At the r²SCAN level, rhombohedral O6SbY3 in R-3, no. 148 shows an electron band mass of 2.79 m0.

According to PET-MAD-S 1.6 (machine-learned potential), Cd3Zn2Te5 in Cm has a formation energy of -0.58 eV/atom.

At the HSEsol level, Sb_{Ge} in orthorhombic GaGeLaZn2 in Cmme, no. 67 (1 in 6) shows a mean density of states in a window of roughly ±0.4 eV centred on E_F of 0.231 states/eV per atom.

According to TM, trigonal La2Sr in P-3m1, no. 164 (remark: doubtful: it includes the strain energy of another functional's geometry) has a formation energy of 0.10 eV/atom.

At the HSE level, the monoclinic GeSi2Sn3(010) surface in Cm, no. 8 (4.2 Å film, hydrogen-capped) (remark: doubtful: it includes the strain energy of another functional's geometry) shows an E_surf with the bulk solid and H2 molecules as reference states of 0.251 J/m^2.

At the r2SCAN+rVV10 level, a sheet of GeBiTe3 in P21/m (1 layer) shows an E_vac − E_F of 5.08 eV.

According to r²SCAN, Ag_{Nb} in cubic NbO in Pm-3m, no. 221 (1 in 12) has a mean density of states in a window of roughly ±0.4 eV centred on E_F of 0.387 states/eV per atom.

At the r²SCAN level, orthorhombic B4Nb8SSeSn2 in Imm2, no. 44 shows an avg. distance from Se to its 6 NNs of 2.657 Å.